Computed values

compound	space group	case	functional	remark	computed gap between filled and empty levels [eV]	net spin moment of the cell [μB]	largest spin moment on one atom [μB]
Sc2Au2SnGe	P-4m2	substitutional manganese impurity at the scandium site (MnSc) (site 2 of 2), 1 out of 8	HSE	doubtful: the moment doesn't fit the electron count, so bands are partly filled on this k-mesh	0.000	4.75	4.425